DFT results

Mg<sub>2</sub>NiO<sub>3</sub> [#71], ε_[100] = -0.5%, uniaxial; HSE06; lattice constant a 2.952 Å; lattice constant b 4.195 Å; lattice constant c 8.875 Å; density 4.692 g/cm³; mean distance to the nearest neighbour 2.087 Å; shortest distance from Mg to its first shell of neighbours 2.081 Å
PbSiO<sub>4</sub> [#20]; r²SCAN (remark: doubtful: two programs disagree under PBEsol); lattice constant a 6.183 Å
In<sub>4</sub>AsPBi<sub>2</sub> [#82]; r²SCAN; lattice constant a 6.391 Å; lattice constant c 12.64 Å; density 6.325 g/cm³; mean distance to the nearest neighbour 2.676 Å; shortest distance from P to its first shell of neighbours 2.588 Å; longest distance from P to its first shell of neighbours 2.588 Å
Rb<sub>2</sub>CuAuC<sub>4</sub> [#47], P = 0.5 GPa; HSE06; lattice constant a 4.928 Å; lattice constant b 5.168 Å; lattice constant c 8.199 Å; density 3.814 g/cm³; mean distance to the nearest neighbour 1.916 Å; shortest distance from C to its first shell of neighbours 1.233 Å
ordered Ga<sub>0.4</sub>Al<sub>0.6</sub>As [#8], ε_[100] = -0.8%, uniaxial; HSE06; lattice constant a 13.22 Å; lattice constant b 4.023 Å; lattice constant c 9.836 Å; density 4.326 g/cm³; mean distance to the nearest neighbour 2.452 Å; shortest distance from Al to its first shell of neighbours 2.449 Å
YScAl<sub>2</sub>N<sub>4</sub> [#12]; r²SCAN; lattice constant a 10.18 Å; lattice constant b 3.084 Å; lattice constant c 5.532 Å; density 4.721 g/cm³; mean distance to the nearest neighbour 2.105 Å; β of the conventional cell 98.80 °
Sr<sub>2</sub>CdO<sub>3</sub> [#44]; PBEsol; lattice constant a 3.556 Å; lattice constant b 14.73 Å; lattice constant c 3.556 Å; density 5.987 g/cm³; mean distance to the nearest neighbour 2.362 Å; shortest distance from Cd to its first shell of neighbours 2.359 Å
ordered GaI<sub>0.5</sub>Br<sub>0.5</sub> [#12]; rVV10; lattice constant a 9.014 Å; lattice constant b 4.696 Å; lattice constant c 13.76 Å; density 4.089 g/cm³; mean distance to the nearest neighbour 2.606 Å; β of the conventional cell 105.0 °
TiCoSi [#189], ε_[11-20] = +2.4%, uniaxial; r²SCAN; lattice constant a 5.988 Å; lattice constant c 3.673 Å; density 5.811 g/cm³; mean distance to the nearest neighbour 2.400 Å; shortest distance from Si to its first shell of neighbours 2.310 Å; longest distance from Si to its first shell of neighbours 2.616 Å
NaCaLuH<sub>6</sub> [#174], P = 10 GPa; HSE06; lattice constant a 5.453 Å; lattice constant c 3.275 Å; density 4.806 g/cm³; mean distance to the nearest neighbour 2.107 Å; shortest distance from Na to its first shell of neighbours 2.093 Å; longest distance from Na to its first shell of neighbours 2.093 Å
ScGaAlN<sub>3</sub> [#107], ε_[001] = +0.8%, uniaxial; r²SCAN; lattice constant a 3.048 Å; lattice constant c 12.75 Å; density 5.150 g/cm³; mean distance to the nearest neighbour 2.037 Å; shortest distance from Ga to its first shell of neighbours 2.003 Å; longest distance from Ga to its first shell of neighbours 2.263 Å
Ga2AlBSb4 [P3m1], +2% biaxial strain in the (0001) plane; r²SCAN; lattice constant a 4.257 Å; lattice constant c 13.84 Å; density 5.078 g/cm³; mean distance to the nearest neighbour 2.544 Å; shortest distance from Ga to its first shell of neighbours 2.628 Å; longest distance from Ga to its first shell of neighbours 2.662 Å
rock-salt lead(II) selenide; r²SCAN+rVV10; lattice constant a 6.140 Å; density 8.210 g/cm³; mean distance to the nearest neighbour 3.070 Å; shortest distance from Se to its first shell of neighbours 3.070 Å; longest distance from Se to its first shell of neighbours 3.070 Å [experimental value: a = 6.124 Å (halite, 298 K), density 8.274 g/cm³ (NaCl type, 300 K)]
Ag2CdSe4 [I41/a]; r²SCAN; lattice constant a 7.100 Å; lattice constant c 12.86 Å; density 6.601 g/cm³; mean distance to the nearest neighbour 2.553 Å
ScSbSe<sub>3</sub> [#11], ε_[100] = +1%, uniaxial; r²SCAN+D3(BJ); lattice constant a 7.066 Å; lattice constant b 3.878 Å; lattice constant c 9.600 Å; density 5.096 g/cm³; mean distance to the nearest neighbour 2.676 Å; shortest distance from Sc to its first shell of neighbours 2.699 Å
WC-type molybdenum mononitride [#187]; r²SCAN; lattice constant a 2.867 Å; lattice constant c 2.843 Å; density 9.025 g/cm³; mean distance to the nearest neighbour 2.182 Å; mean distance from Mo to its 6 nearest neighbours 2.182 Å [experimental value: a = 2.87, c = 2.81 Å (Bh); MoN (hexagonal): density 9.2 g/cm³ (298 K)]
SrHg<sub>3</sub>Ga [#107]; r²SCAN; lattice constant a 4.720 Å; lattice constant c 11.41 Å; density 9.920 g/cm³; mean distance to the nearest neighbour 2.832 Å; shortest distance from Sr to its first shell of neighbours 3.536 Å; longest distance from Sr to its first shell of neighbours 3.767 Å
germanium(II) oxide [#87]; r²SCAN+rVV10; lattice constant a 9.623 Å; lattice constant c 2.934 Å; density 4.334 g/cm³; mean distance to the nearest neighbour 1.931 Å
Y<sub>3</sub>CuO<sub>6</sub> [#2]; r²SCAN; lattice constant a 3.579 Å; lattice constant b 5.393 Å; lattice constant c 6.826 Å; density 5.502 g/cm³; mean distance to the nearest neighbour 2.029 Å
YNi<sub>3</sub>Cu<sub>2</sub> [#191], under biaxial strain of +1.5% in the (0001) plane; r²SCAN; lattice constant a 4.982 Å; lattice constant c 3.884 Å; density 7.799 g/cm³; mean distance to the nearest neighbour 2.493 Å; shortest distance from Ni to its first shell of neighbours 2.417 Å; longest distance from Ni to its first shell of neighbours 2.491 Å
RbKAu<sub>2</sub>SeS [#38], under biaxial strain of +0.5% in the (001) plane; r²SCAN; lattice constant a 6.754 Å; lattice constant b 6.645 Å; lattice constant c 8.172 Å; density 5.701 g/cm³; mean distance to the nearest neighbour 2.690 Å; shortest distance from S to its first shell of neighbours 2.319 Å
Mg<sub>2</sub>ScTaO<sub>6</sub> [#146], under biaxial strain of -0.75% in the (0001) plane; r²SCAN; lattice constant a 5.162 Å; lattice constant c 14.13 Å; density 5.662 g/cm³; mean distance to the nearest neighbour 1.985 Å; shortest distance from Ta to its first shell of neighbours 1.931 Å; longest distance from Ta to its first shell of neighbours 2.062 Å
LaGaSe<sub>2</sub> [#4], under biaxial strain of +3% in the (001) plane; HSE06; lattice constant a 4.268 Å; lattice constant b 7.113 Å; lattice constant c 7.186 Å; density 5.806 g/cm³; mean distance to the nearest neighbour 2.700 Å; shortest distance from Ga to its first shell of neighbours 2.508 Å
CsK<sub>2</sub>InCl<sub>6</sub> [#146]; r²SCAN; lattice constant a 7.718 Å; lattice constant c 20.14 Å; density 2.583 g/cm³; mean distance to the nearest neighbour 2.736 Å; shortest distance from K to its first shell of neighbours 3.058 Å; longest distance from K to its first shell of neighbours 3.266 Å
RbCdSbBr3Cl3 [P1]; r²SCAN; lattice constant a 7.031 Å; lattice constant b 7.062 Å; lattice constant c 7.367 Å; density 3.476 g/cm³; mean distance to the nearest neighbour 2.763 Å; shortest distance from Sb to its first shell of neighbours 2.660 Å
InAl<sub>3</sub>P<sub>2</sub>As<sub>2</sub> [#38], ε_[100] = +1.2%, uniaxial; r²SCAN; lattice constant a 4.056 Å; lattice constant b 8.043 Å; lattice constant c 11.29 Å; density 3.676 g/cm³; mean distance to the nearest neighbour 2.431 Å; shortest distance from P to its first shell of neighbours 2.398 Å
Al<sub>4</sub>P<sub>2</sub>AsSb [#160], under biaxial strain of -1.5% in the (0001) plane; r²SCAN; lattice constant a 3.965 Å; lattice constant c 39.90 Å; density 3.361 g/cm³; mean distance to the nearest neighbour 2.417 Å; shortest distance from Sb to its first shell of neighbours 2.551 Å; longest distance from Sb to its first shell of neighbours 2.651 Å
zinc-blende gallium(III) nitride, ε_[111] = -3%, uniaxial; r²SCAN; lattice constant a 4.479 Å; density 6.194 g/cm³; mean distance to the nearest neighbour 1.923 Å; shortest distance from Ga to its first shell of neighbours 1.923 Å; longest distance from Ga to its first shell of neighbours 1.945 Å; mean transverse strain 0.580 % [experimental value: unstrained GaN (cubic, F-43m): a = 4.5 Å; unstrained GaN (zincblende, F-43m): density 6.095 g/cm³]
Cd<sub>2</sub>ZnS<sub>2</sub>Te [#156]; r²SCAN; lattice constant a 4.181 Å; lattice constant c 10.46 Å; density 5.051 g/cm³; mean distance to the nearest neighbour 2.532 Å
MgCd2S3 [P3m1], -2% biaxial strain in the (0001) plane; r²SCAN; lattice constant a 4.036 Å; lattice constant c 20.39 Å; density 3.987 g/cm³; mean distance to the nearest neighbour 2.487 Å; shortest distance from S to its first shell of neighbours 2.445 Å; longest distance from S to its first shell of neighbours 2.538 Å
CsK<sub>2</sub>AsO<sub>4</sub> [#121], P = 2.5 GPa; r²SCAN; lattice constant a 6.313 Å; lattice constant c 7.598 Å; density 3.838 g/cm³; mean distance to the nearest neighbour 2.098 Å; change in volume -5.982 %
Mg3N2 [R-3c], at 4 GPa; r²SCAN; lattice constant a 5.331 Å; lattice constant c 14.07 Å; density 2.904 g/cm³; mean distance to the nearest neighbour 2.065 Å; shortest distance from N to its first shell of neighbours 2.065 Å; longest distance from N to its first shell of neighbours 2.176 Å [experimental value: Mg3N2 (Ia-3) at ambient pressure: density 2.71 g/cm³ (specific gravity)]